Calculated properties

α-cristobalite SiO2(101) with a single-silanol density of 4.9 nm⁻², band of the Si-O stretch of OH bonded to Hf and Si (mixed with the Si-O stretch of OH bonded to Ga and Si; one mode per cell) at the reacting site after the step Ga-O-H* + HfCl4 → Ga-O-HfCl3* + HCl (earlier: GaMe3 binds at O-H and loses Me as CH4, then H2O replaces the grafted group's Me with OH, releasing CH4 (twice)), 1.6 nm² cell
functional: r2SCAN+rVV10
remark: such values missed their lab check in r2SCAN+rVV10; the product may have lower forms
harmonic normal-mode frequency: 840 cm-1